h-BN, antisite nitrogen on the boron sublattice (N(B)), at the measured lattice, charge +1, spin 1/2, about D3h symmetry, nucleus: B with 3 N at 1.45 Å, 3.63 Å from the atom with the most spin, mean of 6 alike / r2SCAN on HSE06 geometries / ¹¹B quadrupolar coupling constant CQ: 3.74 MHz / ∫(ρ↑ − ρ↓) dV over the atom's Voronoi cell: 0.001 electrons
4H-SiC in P63mc, B on C's site next to P on Si's site, 4H polytype, charge +1, spin 1/2, on the quasi-cubic site of C and the quasi-cubic site of Si, about C1 symmetry, nucleus: B with 1 P at 1.87 Å and 3 Si at 1.95 to 2.02 Å, part of the defect and with the most spin / HSE06 hybrid DFT / ¹¹B quadrupolar coupling constant CQ: 1.54 MHz / asymmetry parameter η: 0.77 / ∫(ρ↑ − ρ↓) dV over the atom's Voronoi cell: 0.309 electrons / net s-electron spin within the atom's projector augmented-wave sphere: 0.010 electrons / net p-electron spin within the atom's projector augmented-wave sphere: 0.178 electrons